Computed values

CeCoIn5 [P4/mmm] by PBEsol => rigidity modulus μ of the isotropic aggregate 45.9 GPa, orientation-averaged Young's modulus 115 GPa, isotropic transverse contraction ratio 0.255, second-order elastic constant C11 141 GPa, second-order elastic constant C12 42.8 GPa, second-order elastic constant C13 49.4 GPa
Mo2N [I41/amd] by revPBE+D3 => rigidity modulus μ of the isotropic aggregate 105 GPa, orientation-averaged Young's modulus 285 GPa, isotropic transverse contraction ratio 0.354, second-order elastic constant C11 615 GPa, second-order elastic constant C12 157 GPa, second-order elastic constant C13 240 GPa; vs expt.: Mo2N (fcc, Fm-3m): Young's modulus 401 GPa (film, nanoindentation)